First-principles data

PBEsol predicts that a neutral In vacancy (next to 4 P) in In2Ga4P5Sb in Cm (36-atom cell, from the pure elements) has a ΔEf of 3.54 eV. OFR2 predicts that a neutral Zn vacancy in GaZn2Y3 in P4/mmm (24-atom supercell, referenced to the pure elements) (remark: doubtful: it includes the strain energy of another functional's geometry) has a ΔEf of 1.40 eV.